First-principles data

GaAs(001)-β2(2×4), clean, neutral Si atom on Ga's site, 2.55 nm² cell by r2SCAN+rVV10 (remark: this method missed its lab check; includes a rearrangement of the surface; the reference has a trapped carrier, so it depends on that one's depth) => segregation energy from layer 6 to layer 4, negative if favorable -0.23 eV